Q: What does HSE06 give for BaCd₃Se₄ (P6₃/mmc) (on the lattice of BaCa3Se4)?
A: The calculated smallest direct gap is 1.217 eV.

Q: What does TASK give for CsMgCuSe₂ (Cmme)?
A: The calculated smallest direct gap is 3.195 eV.

Q: What does r²SCAN+D3(BJ) give for TaBiO₅ (P4/n)?
A: The calculated smallest direct gap is 1.199 eV.

Task: estimate the HSE06 result for InB₃N₄ (P4̄3m) (at 12 GPa).
Answer: calculated smallest direct gap 4.713 eV

Q: What does optB88-vdW give for Y₃ScO₆ (R3̄) (-2% uniaxial strain along [11-20])?
A: The calculated smallest direct gap is 4.605 eV.

Q: What does HSE06 give for Ba₂CdWO₆ (I4/m) (at 6 GPa)?
A: The calculated smallest direct gap is 4.937 eV.

Task: estimate the optB88-vdW result for CsRbInGaO4 (I-4) (at 6 GPa).
Answer: calculated smallest direct gap 2.438 eV

Task: estimate the GLLB-SC result for wurtzite-stannite Cu₂CdSiSe₄ (+1% uniaxial strain along [100]).
Answer: calculated smallest direct gap 1.517 eV

Task: estimate the RS-DDH result for In₃GaS₄ (R3m).
Answer: calculated smallest direct gap 1.850 eV

Task: estimate the r²SCANh result for alpha-PbBiVO₅ (at 5 GPa).
Answer: calculated smallest direct gap 3.757 eV

Task: estimate the B3LYP result for 2H-SiC (P6₃mc).
Answer: calculated smallest direct gap 5.771 eV
In experiments on SiC (3C, F-43m), the smallest direct gap is 5.8 eV (X5v-X1c critical point transition, assigned with band calculation, reflectivity).

Task: estimate the r²SCANh+SOC result for Pb₅Se₄Te (R3m).
Answer: calculated smallest direct gap 1.578 eV

Q: What does HSE06 give for Sn₃NO₄F₃ (R3) (at 5 GPa) (remark: doubtful: two programs disagree under PBEsol)?
A: The calculated smallest direct gap is 2.486 eV.

Q: What does GW (G₀W₀@r²SCAN) give for B₅P₃AsSb (R3m)?
A: The calculated smallest direct gap is 2.324 eV.

Q: What does r2SCAN give for CdPb₃Se₃Te (R3m)?
A: The calculated smallest direct gap is 1.839 eV.

Task: estimate the HSE06 result for CsBrF₂ (P6₃/mmc).
Answer: calculated smallest direct gap 4.907 eV, harmonic average of the effective mass of holes over crystal directions 3.733 m_e, stiffness matrix element C11 16.58 GPa, stiffness matrix element C12 9.16 GPa, stiffness matrix element C13 9.68 GPa and stiffness matrix element C33 17.02 GPa

Q: What does B1WC give for CsLiZnO2 (P3m1)?
A: The calculated smallest direct gap is 3.252 eV.

Q: What does HSE06 give for RbIBr₂ (R3̄m) (on the lattice of CsIBr2)?
A: The calculated smallest direct gap is 3.291 eV.

Q: What does r²SCAN+rVV10 give for MgSiO₃ post-perovskite?
A: The calculated smallest direct gap is 5.991 eV.
Measurements on MgSiO3 (enstatite, Pbca) find a band gap of 8.8 eV (300 K, normal-incidence specular reflectance).

Task: estimate the r2SCAN result for CsSiS3 (P-1).
Answer: calculated smallest direct gap 2.847 eV

Task: estimate the DD-RSH-CAM result for ScInN2 (C2/m).
Answer: calculated smallest direct gap 2.859 eV

Task: estimate the MGGAC result for Al₄PAs₃ (Amm2).
Answer: calculated smallest direct gap 2.270 eV

Q: What does RS-DDH give for Mg₂SSe (R3̄m) (-1% biaxial strain in the (0001) plane)?
A: The calculated smallest direct gap is 3.921 eV.

Q: What does r²SCAN+D3(BJ)-ATM give for orthorhombic CaZrO₃?
A: The calculated smallest direct gap is 4.596 eV.